First-principles data

amorphous SiO2 surface with an OH density of 4.1 nm⁻², reaction O-[C4H12NSi]* + WF6 → O-WF5* + [C4H12NSi]F at a full inhibitor layer of bis(dimethylamino)dimethylsilane (bound by SiMe2(NMe2)2 + H* → SiC4H12N* + C2H7N; 2.1 per nm²), less one molecule per cell,, in-plane cell area 1.45 nm², pressure of the gas 10 Pa by transition-state theory on rev-vdW-DF2//r²SCAN+rVV10 (remark: not checked against measurements; one patch of a glass that a learned potential made; the reference layer relaxed to a lower form; the slab has a lower form; with estimated vibrations) → log₁₀ of the net reaction rate per surface site (s⁻¹) at 250 °C, side reactions ignored -18.0, log₁₀ of the net reaction rate per surface site (s⁻¹) at 400 °C, side reactions ignored -14.1, log₁₀ of the net reaction rate per surface site (s⁻¹) at 550 °C, side reactions ignored -11.6